Simulation summary

Formula, Space group, System, Theory, Remark, Result
Sn3ZnO4, No. 107, "2D sheet, 2L", PBE0@PBE, -, calculated lowest direct bandgap 3.351 eV
MgLiBi(110) surface, No. 216, thickness t = 11.4 Å, PBE+D3(BJ), doubtful: it includes the strain energy of another functional's geometry, surface formation energy 0.61 J/m2
ordered Sc0.5Al0.5N, No. 12, biaxial ε_∥ = +1% in (001) ∥ {311}_cubic, rev-vdW-DF2, -, calculated max. energy gap near E_F 0.736 eV; calculated E_LUMO − E_HOMO 0.736 eV
Na2CdPb, No. 216, "Ga incorporated on the Cd sublattice, 1 in every 8 substituted", PBE, -, average DOS within approximately ±0.4 eV of the Fermi level 0.246 states/eV per atom
orthorhombic magnesium silicon nitride(010) surface, No. 33, thickness t = 16.2 Å, PBE+D3(BJ), doubtful: it includes the strain energy of another functional's geometry, surface formation energy 2.43 J/m2
Sc2Al3InN6, C2/m, -, SCAN, doubtful, CBM effective mass 0.60 m₀
In3AlN4, P3m1, "(11-20) surface, 3.4 Å film", PBEsol, -, electron affinity 4.27 eV
Li4Cl3Br, Cmmm, "Se substituting for Br, 1 in 4", PBE, -, calculated max. energy gap near E_F 4.416 eV; calculated E_LUMO − E_HOMO 0.000 eV
ordered Ge1.5SnSi0.5N4, No. 6, -, PBEsol, -, Hill shear modulus 56.84 GPa; VRH-averaged elastic modulus E 146.9 GPa; maximum zone-centre vibrational frequency of the computational cell 898.4 cm⁻¹
HfSSe, No. 156, "neutral Cu interstitial, relative to the pure elements, supercell of 36 atoms", PBE+rVV10L, doubtful: it includes the strain energy of another functional's geometry, formation energy E_f 0.40 eV
Mg2SnSiN4, I-4, "(100) surface, 7.1 Å film", PBEsol, -, work function Φ 5.42 eV
ordered Sn0.5Ge0.5S0.75Te0.25, No. 6, -, HSE06, -, calculated band gap E_g 0.70 eV
SrPbTe2, No. 166, -, PBE, -, mean atomic volume 37.0 A^3/atom
ordered Sc0.6In0.2Al0.2N, No. 44, "neutral Sc monovacancy (site 1 of 3), relative to the pure elements, supercell of 30 atoms", LAK, doubtful: it includes the strain energy of another functional's geometry, formation energy E_f 9.06 eV
MoCrSi2(001) surface, No. 4, thickness t = 14.1 Å, r2SCAN, -, average DOS within approximately ±0.2 eV of the Fermi level 0.766 states/eV per atom
GeBiSbTe4, R3m, "sheet, 2 layers", optB88-vdW, doubtful, work function Φ 5.52 eV